DFT results

Crystal, Case, Theory, Remark, Reactive adsorption energy from the gas (negative if exothermic) [eV]
"Ta(NMe2)5 adsorbed on bare Si(100), with buckled dimers (p(2×2))", "coverage 0.85 per nm², reacted: split into TaC6H18N3 (on Si) and 2 × C2H6N (on Si), 2 Ta-N bonds opened", r2SCAN+rVV10, this method missed its lab check; other products may be lower, -3.73
CF3COOH adsorbed on α-cristobalite SiO2(101) with 2.4 × 10¹⁴ OSiMe3 and 2.4 × 10¹⁴ OH per cm², "coverage 0.61 per nm², reacted: C3H4O2F3 (with CH3 from the surface, on Si)", ωB97M-V//r2SCAN+rVV10, not checked against measurements; one of several forms of this termination; other products may be lower, -1.79